crystal & symmetry & case & method & result & measured \\
\hline
Ni$_3$CoPd$_2$Ir$_2$Si$_4$ & Amm2 & - & r2SCAN & D$_{calc}$ 10.60 g/cc; mean distance to the closest neighbouring atom 2.313 Å; lattice parameter a 3.509 Å; cell parameter along the b axis 6.993 Å; lattice parameter c 12.06 Å & - \\
V3In & P63/mmc & - & r2SCAN & D$_{calc}$ 7.191 g/cc; mean distance to the closest neighbouring atom 2.613 Å; lattice parameter a 5.669 Å; lattice parameter c 4.441 Å; avg. NN distance at the In site (12 neighbors) 2.852 Å & - \\
SiGe$_3$C & Imm2 & - & r2SCAN & D$_{calc}$ 4.907 g/cc; mean distance to the closest neighbouring atom 2.139 Å; lattice parameter a 3.655 Å; cell parameter along the b axis 18.61 Å; lattice parameter c 5.132 Å; avg. NN distance at the Si site (8 neighbors) 3.014 Å & - \\
ZnMnSrAs & P4/nmm & - & PBEsol & D$_{calc}$ 5.667 g/cc; mean distance to the closest neighbouring atom 2.628 Å; lattice parameter a 3.769 Å; lattice parameter c 11.67 Å; avg. NN distance at the As site (4 neighbors) 2.387 Å & - \\
MnCr2GeS6 & R3 & R3 order with 38% unlike pairs & r2SCAN & D$_{calc}$ 3.931 g/cc; mean distance to the closest neighbouring atom 2.396 Å; lattice parameter a 6.132 Å; lattice parameter c 33.00 Å & - \\
LaH$_3$ & P6$_3$/mmc & - & HSE06 & D$_{calc}$ 4.832 g/cc; mean distance to the closest neighbouring atom 2.251 Å; lattice parameter a 3.972 Å; lattice parameter c 7.138 Å; average distance from the H site to its first coordination shell 2.518 Å & LaH3 (fcc, Fm-3m): density 5.28 g/cm³ \\
Hf2Ir2Co2SnAl & P-4m2 & - & PBEsol & D$_{calc}$ 13.67 g/cc; mean distance to the closest neighbouring atom 2.688 Å; lattice parameter a 4.412 Å; lattice parameter c 6.270 Å; avg. NN distance at the Sn site (8 neighbors) 2.743 Å & - \\
WTi$_3$CN$_2$ & Imm2 & - & r2SCAN & D$_{calc}$ 7.951 g/cc; mean distance to the closest neighbouring atom 2.076 Å; lattice parameter a 4.237 Å; cell parameter along the b axis 4.269 Å; lattice parameter c 8.486 Å; average distance from the Ti site to its first coordination shell 2.113 Å & - \\
Mo1 S8 Ti2 W1 & Imm2 & - & rev-vdW-DF2 & D$_{calc}$ 4.753 g/cc; mean distance to the closest neighbouring atom 2.418 Å; lattice parameter a 3.238 Å; cell parameter along the b axis 24.30 Å; lattice parameter c 5.612 Å; avg. NN distance at the Ti site (6 neighbors) 2.415 Å & - \\
Zr8In4Cd3Ga & I4/mmm & - & r2SCAN & D$_{calc}$ 7.774 g/cc; mean distance to the closest neighbouring atom 3.071 Å; lattice parameter a 6.282 Å; lattice parameter c 17.28 Å; avg. NN distance at the Cd site (12 neighbors) 3.095 Å & - \\
AlCr$_5$Ti$_6$ & Immm & - & PBEsol & D$_{calc}$ 5.716 g/cc; mean distance to the closest neighbouring atom 2.562 Å; lattice parameter a 4.276 Å; cell parameter along the b axis 6.117 Å; lattice parameter c 12.76 Å; average distance from the Cr site to its first coordination shell 2.706 Å & - \\
PtTaS$_2$Te$_2$ & P2/m & - & r2SCAN+D3(BJ) & D$_{calc}$ 7.991 g/cc; mean distance to the closest neighbouring atom 2.533 Å; lattice parameter a 6.365 Å; cell parameter along the b axis 3.554 Å; lattice parameter c 6.657 Å; conventional-cell β 106.4 ° & - \\
In$_8$P$_3$Sb$_5$ & Cm & Cm order with 29% unlike pairs & r2SCAN & D$_{calc}$ 5.359 g/cc; mean distance to the closest neighbouring atom 2.693 Å; lattice parameter a 14.75 Å; cell parameter along the b axis 4.469 Å; lattice parameter c 15.48 Å; conventional-cell β 100.2 ° & - \\
ZnY$_2$Si & P4/mmm & - & PBEsol & D$_{calc}$ 5.341 g/cc; mean distance to the closest neighbouring atom 3.016 Å; lattice parameter a 4.842 Å; lattice parameter c 3.597 Å; avg. NN distance at the Y site (14 neighbors) 3.216 Å & - \\
Li3BiO4 & I-42m & - & PBEsol & D$_{calc}$ 5.109 g/cc; mean distance to the closest neighbouring atom 1.972 Å; lattice parameter a 4.577 Å; lattice parameter c 9.118 Å; avg. NN distance at the Bi site (4 neighbors) 2.016 Å & - \\
KVN2 & Fd-3m & - & PBEsol & D$_{calc}$ 2.840 g/cc; mean distance to the closest neighbouring atom 2.182 Å; lattice parameter a 8.204 Å; avg. NN distance at the K site (20 neighbors) 3.462 Å & - \\